DFT results

Tl2InSbS4 (space group I-42m, #121) by AM05 (remark: doubtful: the cell and its end members may not have kept one structure) → excess enthalpy over a mechanical mixture of I-43m Tl3SbS4 and I-43m In3SbS4 1.035 meV/atom
TlIn2SbS4 (space group I-42m) by PET-MAD-S 1.6 (machine-learned potential) (remark: doubtful: the cell and its end members may not have kept one structure) → excess enthalpy over a mechanical mixture of I-43m Tl3SbS4 and I-43m In3SbS4 -1.796 meV/atom